DFT results

Q: What does MACE-MPA-0+D3(BJ) (machine-learned potential) give for fluorite-type silica?
A: The structural energy difference relative to the Imma form is 1009 meV/atom.

Q: What does DFT-PBE give for cubic vanadium disulfide (Pa-3) (remark: doubtful: it includes the strain energy of another functional's geometry)?
A: The structural energy difference relative to the Imma form is -50.37 meV/atom.

Q: What does DFT-PBEsol give for Cd2SnO4 (Pbam) (remark: doubtful: it includes the strain energy of another functional's geometry)?
A: The structural energy difference relative to the Imma form is -18.98 meV/atom.

Q: What does DFT (LDA) give for rhombohedral MgSn2O4 (R3m)?
A: The structural energy difference relative to the Imma form is 129.5 meV/atom.

Q: What does DFT (LDA) give for hexagonal YAlO3 (P63/mmc)?
A: The structural energy difference relative to the Imma form is 103.1 meV/atom.

Q: What does DFT (LDA) give for tetragonal lead hafnate (I4/mcm) (remark: doubtful: it includes the strain energy of another functional's geometry)?
A: The structural energy difference relative to the Imma form is 3.47 meV/atom.